Simulation summary

Crystal & Case & Theory & Remark & E_vac − E_CBM [eV] \\
\hline
MoSe2 & sheet & DFT-HSE06 & - & 3.64 \\
ScTeCl & sheet, on the lattice of GaTeCl & DFT-PBEsol & - & 5.27 \\
SnO & sheet, +2.4% uniaxial strain in its plane, at right angles to a shortest lattice vector, other dimensions held & DFT-PBEsol & - & 2.52 \\
InS & 2D sheet, uniaxial strain εxx = -1.2%, x ∥ shortest lattice vector & PBE+D3(BJ)+SOC & - & 4.30 \\
CrPS₄ & 2D sheet & DFT-PBE & - & 4.97 \\
W₃S₅Se & 2D sheet, +2.25% uniaxial strain along the shortest lattice vector, other dimensions fixed & DFT-PBE & doubtful & 3.90 \\
CdCl2 & sheet, +1% biaxial strain in its plane & vdW-DF2 & - & 4.93 \\
ZrSe₂ & 2D sheet, uniaxial strain of +3% in the sheet plane, transverse to the shortest primitive vector & DFT-r2SCAN & - & 5.15 \\
Sb2S3 & sheet & DFT-PBEsol & - & 4.25 \\
SrGeO₂ & 2D sheet & WC & doubtful: the pseudopotential, basis or grid may have caused an error & 0.49 \\
ordered W₀.₅Mo₀.₅Te₂ & 2D sheet & DFT-PBEsol & - & 3.67 \\
ordered MoSe₁.₅Te₀.₅ & 2D sheet & DFT-HSE06 & doubtful & 3.54 \\
ordered SnS₀.₅Se₁.₅ & 2D sheet & DFT-HSE06 & doubtful & 4.95 \\
NiO & 2D sheet, uniaxial strain of +2.4% in the sheet plane, transverse to the shortest primitive vector & PBE+U & doubtful & 2.62 \\
NiBr₂ & 2D sheet & DFT (LDA) & - & 5.38 \\
Bi2BrICl4 & sheet, +1% biaxial strain in its plane & DFT-PBEsol & doubtful & 4.32 \\